{"compound": "ClF₃/GaAs(110) adsorption system with a bare substrate", "system": "coverage 0.74 per nm², reacted: split into Cl (on As), F (on As) and 2 × F (on Ga), 3 Cl-F bonds opened", "method": "ωB97M-V//r2SCAN+rVV10", "remark": "the same calculation in r2SCAN+rVV10 missed its lab check", "ΔE_ads, reactive, from the gas phase (exothermic < 0) [eV]": -9.01}
{"compound": "GaEt3 adsorbed on Ge(100)-(2×1), with one OH and one H on each dimer, and every OH on the same side of the row", "system": "coverage 0.78 per nm², reacted: split into GaC4H11O (with OH from the surface, on O) and C2H5 (on Ge), 1 Ga-C bond opened", "method": "RPBE-D3//r2SCAN+rVV10", "remark": "not checked against measurements; other products may be lower", "ΔE_ads, reactive, from the gas phase (exothermic < 0) [eV]": -1.52}
{"compound": "Zr(NMe2)4 adsorbed on α-cristobalite SiO2(101) with 4.9 F per nm²", "system": "coverage 0.61 per nm², reacted: split into ZrC6H18N3F (with F from the surface, on O and Si) and C2H6N (on Si), 1 Zr-N bond opened", "method": "ωB97M-V//r2SCAN+rVV10", "remark": "not checked against measurements; other products may be lower", "ΔE_ads, reactive, from the gas phase (exothermic < 0) [eV]": -1.47}
{"compound": "F2 adsorbed on hydroxylated wurtzite ZnO(10-10), with 3.0 terminal OH, 3.0 bridging OH and 3.0 H2O per nm²", "system": "coverage 0.75 per nm², reacted: split into OHF (with OH from the surface, unbound) and F (on Zn), 1 F-F bond opened", "method": "rev-vdW-DF2//r2SCAN+rVV10", "remark": "not checked against measurements; other products may be lower", "ΔE_ads, reactive, from the gas phase (exothermic < 0) [eV]": -2.11}
{"compound": "HBr adsorption on AlN(101̄0) bearing Al–NH₂ and N–H terminations, one per top atom", "system": "coverage 1.08 per nm², reacted: split into Br (unbound) and H (on N), 1 Br-H bond opened", "method": "HSE06-D3//r2SCAN+rVV10", "remark": "not checked against measurements; other products may be lower", "ΔE_ads, reactive, from the gas phase (exothermic < 0) [eV]": -1.79}
{"compound": "adsorption structure of CF on unterminated cubic TaN(100), distorted", "system": "coverage 0.65 per nm², reacted: split into C (on N and Ta) and F (on Ta), 1 C-F bond opened", "method": "rev-vdW-DF2", "remark": "the same calculation in r2SCAN+rVV10 missed its lab check; the thin slab distorts; the surface is metastable, as it has a lower form; other products may be lower", "ΔE_ads, reactive, from the gas phase (exothermic < 0) [eV]": -7.01}
{"compound": "SiH2(NEt2)2 adsorbed on chlorinated rutile TiO2(110), with 2.6 terminal Cl and 2.6 bridging Cl per nm²", "system": "coverage 0.44 per nm², reacted: its Si on 1 O, rearranged, and in the adsorbate 1 Si-H bond opened and 1 N-H bond formed", "method": "r2SCAN+rVV10", "remark": "not checked against measurements; depends on the slab's thickness; other products may be lower", "ΔE_ads, reactive, from the gas phase (exothermic < 0) [eV]": -3.03}
{"compound": "Si2Cl6 adsorbed on bare β-Si3N4(0001)", "system": "coverage 0.67 per nm², reacted: split into Si2Cl4 (on N and Si) and 2 × Cl (on Si), 3 Si-Cl bonds opened and 1 Si-Cl bond formed", "method": "rev-vdW-DF2//r2SCAN+rVV10", "remark": "not checked against measurements; the surface is metastable, as it has a lower form; other products may be lower", "ΔE_ads, reactive, from the gas phase (exothermic < 0) [eV]": -6.76}